First-principles data

Q: What does r2SCAN-D4//ωB97X-D3(BJ) give for the gas-phase oxidative addition Rh(hfac)(CO) + NH3 → RhH(hfac)(NH2)(CO) (hfac: hexafluoroacetylacetonate) (remark: the same calculation in ωB97M-V missed its lab check on activation energies)?
A: The activation enthalpy at 298 K (from separated reactants, singlet path) is -40.0 kJ/mol.

Task: estimate the PBE0-D3(BJ)//ωB97M-V result for the gas-phase reaction W(NtBu)2(OtBu)2 → W(NtBu)2(OH)(OtBu) + Me2C=CH2 (remark: not checked against measurements).
Answer: activation enthalpy at 298 K (one step) 210.7 kJ/mol

Task: estimate the PBE0-D3(BJ)//ωB97M-V result for the gas-phase reaction Hf(NiPr2)4 → HfH(NiPr2)3 + iPrN=CMe2 (remark: not checked against measurements).
Answer: activation enthalpy at 298 K (one step) 163.0 kJ/mol

Task: estimate the ωB97M-V//PBE0-D3(BJ) result for the gas-phase reaction SiH(NMe2)3 → Si(NMe2)2 + HNMe2 (remark: not checked against measurements).
Answer: activation enthalpy at 298 K (one step) 298.9 kJ/mol, Gibbs energy of activation at 298 K and 1 bar (one step) 297 kJ/mol, Gibbs energy of activation at 500 K and 1 bar (one step) 296 kJ/mol and Gibbs energy of activation at 700 K and 1 bar (one step) 294 kJ/mol

Q: What does CCSD(T)//PBE0-D3(BJ) give for the gas-phase reaction B(OiPr)3 → B(OH)(OiPr)2 + propene (remark: not checked against measurements)?
A: The activation enthalpy at 298 K (one step) is 266.3 kJ/mol.

Task: estimate the PBE0-D3(BJ)//ωB97X-D3(BJ) result for the gas-phase reaction Ru(cyclo[CHCHCHCHN])(EtCp) + Si(OH)(NH2)3 → Ru(OSi(NH2)3)(EtCp) + cyclo[CHCHCHCHNH] (second reactant: a molecular model of a silanol on nitride; surface modeled: silicon nitride) (remark: not checked against measurements; the saddle lies below the separated products; another of the model's groups binds in the highest saddle, which may lie too low; part of the path wasn't followed, so the barrier may be higher).
Answer: activation enthalpy at 298 K (from separated reactants, singlet path) 66.5 kJ/mol

Q: What does r2SCAN-D4//ωB97X-D3(BJ) give for the gas-phase reaction HfCp2Cl2 + Si(OH)(CH3)(OSiH3)2 → Hf(OSi(CH3)(OSiH3)2)CpCl2 + CpH (second reactant: a molecular model of a silanol beside a methyl; surface modeled: a low-k organosilicate) (remark: not checked against measurements)?
A: The activation enthalpy at 298 K (from separated reactants, singlet path) is 27.3 kJ/mol.

Task: estimate the RPBE//PBE0-D3(BJ) result for the gas-phase reaction CH3C(NH)NH2 → CH3CN + NH3 (remark: the same calculation in ωB97M-V missed its lab check on main-group barriers).
Answer: activation enthalpy at 298 K (one step) 239.5 kJ/mol